DFT results

[r2SCAN+U] Cu6Mn9O20 (space group P-1, no. 2): volume = 10.4 Å³ per atom
[r²SCAN] Ga3RhSc (space group Pnma, no. 62): volume = 17.2 Å³ per atom